Task: estimate the HSE06 result for the (11-20) surface plane of Co2Pd3Ni [No. 156] (film 7.9 angstroms in thickness).
Answer: magnetic moment per atom 0.99 μB per atom